First-principles data

sapphire (Al2O3), O_i-O_i complex, minimum-energy configuration at every charge state by HSE06 (remark: the supercell may bias an open shell's anisotropy; a charge isn't stable at this strain; not checked against measurements) → Fermi level above E_V at which the stable charge state changes between +2 and +1, with -2% biaxial strain in the (001) plane 0.794 eV
monoclinic HfO2 in P2_1/c, H_i center, minimum-energy configuration at every charge state by HSE06 (remark: it may have changed its form; not checked against measurements) → Fermi level above E_V at which the stable charge state changes between +1 and -1, with -2% biaxial strain in the (001) plane 4.104 eV